[DFT (PBEsol)] GaY₂N₃ [P3m1]: effective mass of electrons = 0.22 mₑ
[DFT (PBE)] Lu₃CuS₃Te₂ [P6̄2m], (101̄0) in-plane biaxial strain of +3%, no out-of-plane cell relaxation: effective mass of electrons = 0.52 mₑ
[DFT (PBEsol)] ordered MgHf₀.₅Zr₀.₅O₃ [Fm3̄m]: effective mass of electrons = 0.24 mₑ
[DFT (PBE)] ordered BaZr₀.₅Ti₀.₅O₃ [P4/mmm], P = 16 GPa (remark: doubtful): effective mass of electrons = 0.64 mₑ
[DFT (PBEsol)] Sc2CaHfO6 [R-3], at 3 GPa (remark: doubtful): effective mass of electrons = 1.40 mₑ
[DFT (PBEsol)] MgGeO3 [C2/m], -1.5% biaxial strain in the (001) plane: effective mass of electrons = 0.32 mₑ
[DFT (PBEsol)] ZrTiSn2S8, sheet, +3% biaxial strain in its plane: effective mass of electrons = 1.25 mₑ
[WC] PbGeI₄ [C2/m]: effective mass of electrons = 0.37 mₑ